DFT results

HSE06 hybrid DFT predicts that the Sc–Ge complex (Sc$_{Al}$–Ge$_{Al}$) in AlN (aluminum nitride) (charge 0, spin 1/2, about C1 symmetry, nucleus: Al with 4 N at 1.88 to 1.90 Å, 5.23 Å from the atom with the most spin) (remark: this charge is never the stable one; rough, as it's sensitive to the k-mesh; the isotropic part lacks core polarization) has an isotropic ²⁷Al hyperfine coupling a of 17.3 MHz and an axial ²⁷Al hyperfine coupling b (A∥ = a + 2b) of 0.66 MHz.
DD-PBE0 on HSE06 geometries gives a Nb-for-Al substitution (Nb$_{Al}$) in α-Al$_{2}$O$_{3}$ [R$\bar{3}$c] (charge -1, spin 3/2, about C3 symmetry, nucleus: Al with 6 O at 1.81 to 1.98 Å, 3.55 Å from the atom with the most spin, mean of 3 alike) (remark: the isotropic part lacks core polarization) an isotropic ²⁷Al hyperfine coupling a of 6.13 MHz and an axial ²⁷Al hyperfine coupling b (A∥ = a + 2b) of 0.57 MHz.